Calculated properties

r2SCAN+rVV10 gives a lone Ru adatom on the Bi-alloyed Ta(110) surface, with Bi in 25% of top-layer sites (remark: not checked against measurements; a lower route may have been missed; a lower site may have been missed; the adatom is metastable, as it's lower once it enters or rearranges the surface; it may sink or react before it hops; probably depends on the cell's size; the added element's arrangement is assumed) an adatom migration barrier for hopping in the most favorable direction of 1.312 eV, an activation energy for surface diffusion by hopping, second-lowest-barrier direction of 1.359 eV and an adatom–substrate atom exchange barrier of 1.349 eV.

DFT (PBEsol) predicts that a single Co adatom on Mo(110) under 3% of biaxial tension (remark: not checked against measurements; functionals disagree on its spin) has an adatom migration barrier for hopping in the most favorable direction of 0.514 eV.

r2SCAN+rVV10 predicts that a lone Mo adatom on the Ag-alloyed Cu(100) surface, with Ag in 25% of top-layer sites (remark: not checked against measurements; the search for paths was incomplete; the adatom is metastable, as it's lower once it enters or rearranges the surface; a saddle lies slightly off the traced path; the added element's arrangement is assumed) has an adatom migration barrier for hopping in the most favorable direction of 0.401 eV and an adatom–substrate atom exchange barrier of 0.686 eV.

DFT (PBEsol) predicts that a single W adatom on a single pseudomorphic layer of Pd on Ru(0001) (remark: not checked against measurements; functionals disagree on its spin; the added element's arrangement is assumed) has an adatom migration barrier for hopping in the most favorable direction of 0.249 eV and an adatom–substrate atom exchange barrier of 0.919 eV.